InGaZnO₄ in the amorphous phase, O atom (bonded to 2 In and 1 Ga; 3.58 Å from the defect) at an O vacancy holding one H (charge -1; as H on metal; the missing O was bonded to 2 Ga and 1 Zn; nearest metals In at 2.0 Å, In at 2.1 Å, In at 2.4 Å, Ga at 2.8 Å and Ga at 3.5 Å)
functional: DFT-r2SCAN
remark: not checked against measurements; a learned potential made the glass; it may ionize in a larger cell; metals trap two of the electrons, and in HSE06 such forms are almost never as stable as charge +1; without the cell's charged background, about 0.2 eV higher per unit of positive charge; with the core hole its sign may differ
initial-state oxygen 1s core-electron binding energy minus its mean value in the film without defects: -0.53 eV
change in the atom's initial-state O 1s binding energy on introducing the defect: -0.34 eV